Simulation summary

Compound	Symmetry	Method	Result
Pd2NiAs2	Ibam, orthorhombic	DFT (r2SCAN)	atomic volume 15.3 Å3/atom
TiC electrode on a HfO2/SiO2 bilayer (1.8 nm/0.7 nm) with oxygen, contact and second planes containing respectively 3 nitrogen, 4 aluminum and 1 nitrogen	-	PBE	threshold voltage -0.285 V; log₁₀ of the gate current density Jg -1.43 A/cm²; effective WF 3.92 eV; work of separation 6.12 J m⁻²
Sc2Ra2O5	Ima2, orthorhombic	NEVPT2	vertical excitation energy to the ⁴T2 state of Cr(III) 1.63 eV; Cr(III) ⁴T1(F) vertical excitation energy 2.59 eV
Au2AgTh	Pmmn, orthorhombic	DFT (r2SCAN)	volumetric mass density 13.98 g/cm3; cohesive energy of the solid 4.48 eV atom⁻¹; electronic density of states at the Fermi level N(EF) 0.567 per eV per atom